[r²SCAN] D022 TiAl3 (I4/mmm): resistivity ρ at 300 K = 9.6 μΩ-cm [expt.: TiAl3 (I4/mmm): resistivity = 20 μΩ cm (film, approximate value)]